Formula, Case, Theory, Remark, "Ge 3d5/2 core ionization energy (relative to the vacuum level of the surface with no adsorbate, calibrated using one experimental peak) [eV]", Ge 3d5/2 relative binding energy (substrate line set to zero) [eV]
pristine p(2×2)-reconstructed Ge(100) with buckled dimers, "surface Ge atom (bonded to 2 Ge, and to N of the adsorbate; 0.7 Å below the adsorbate-free surface's top heavy atom) beside reacted NH (inserted into a surface Ge-Ge bond), coverage 0.78 per nm²", PBEsol ΔSCF on r2SCAN+rVV10 geometries, "a 3p hole stands in for the 3d one; other products may be lower; less sure, as electrons probably drifted into a level that the hole pulls down", 34.29, 0.46